DFT results

rVV10 gives BiSbSTeSe in Cm a compression modulus of 36 GPa.
DFT (PBEsol) gives Ca$_{2}$CuSnN in P4/mmm, No. 123 a compression modulus of 67 GPa.
rVV10 predicts that HfPt$_{2}$S$_{2}$Se$_{4}$ in Cm, No. 8 has a compression modulus of 41 GPa.
hybrid DFT (HSE06) gives Zn2Li2Na2Se3S in #8 a compression modulus of 36 GPa.
SevenNet-0 (machine-learned potential) gives TiWIrAl$_{3}$ in Amm2, No. 38 a compression modulus of 146 GPa.
HISS gives Mn$_{2}$N in P6$_{3}$/mmc, No. 194 a compression modulus of 280 GPa.
PET-MAD-S 1.6 (machine-learned potential) gives Ba$_{2}$Cu$_{3}$Al in Cm, No. 8 a compression modulus of 30 GPa.
PET-OMat-S (machine-learned potential) predicts that Mg$_{2}$TiRh$_{4}$In in P4/mmm, No. 123 has a compression modulus of 146 GPa.
DFT (PBEsol) predicts that Nb2NiSi2 in Immm has a compression modulus of 216 GPa.
PET-OMAD-S (machine-learned potential) gives TaRu$_{2}$Si in P4/mmm, No. 123 a compression modulus of 260 GPa.
DFT (PBEsol) predicts that MgSc2Ti in P4/mmm has a compression modulus of 61 GPa.
DFT (r2SCAN) predicts that AgCuFe$_{2}$O$_{4}$ in P$\bar{6}$m2, No. 187 (remark: doubtful: it relaxed to a cell whose proportions differ from the given one's by over 8%) has a compression modulus of 155 GPa.